Simulation summary

We ran rev-vdW-DF2 on the band of the C-C stretch of CH bonded to two C (mixed with the skeletal bend at CH bonded to two C; bend of CH bonded to two C; the 4th highest in wavenumber of 4 such; one mode per cell) at the reacting site after the step O-H* + SiPh(OMe)3 → O-SiPh(OMe)2* + MeOH on a-SiO2 (4.1 OH/nm²) (1.5 nm² surface cell) (remark: one small patch, and a learned potential made the glass; the product may have lower forms) and found that its mean length of the bonds involved in the stretch is 1.397 Å.
We ran PBEsol on the band of the antisymmetric Si-Cl stretch of Cl bonded to Si (one mode per cell) at the reacting site after the step SiH2Cl2(g) → SiHCl2* + H* (at two neighbouring top atoms (bare Si and bare Si)) on Si(111) covered with hydrogen except at the reacting site (1.2 nm² surface cell) (remark: the product may have lower forms) and found that its mean length of the bonds involved in the stretch is 2.061 Å.
When the band of the N-H stretch of weakly hydrogen-bonded NH bonded to Hf and Si (one mode per cell) at the reacting site after the step N-H* + Hf(NMe2)4 → N-Hf(NMe2)3* + HNMe2 on β-Si3N4(0001) with 6.0 NH2/nm² and 6.0 NH/nm² (1.5 nm² surface cell) is calculated with PBEsol (remark: the product may have lower forms), the mean length of the bonds involved in the stretch is 1.025 Å.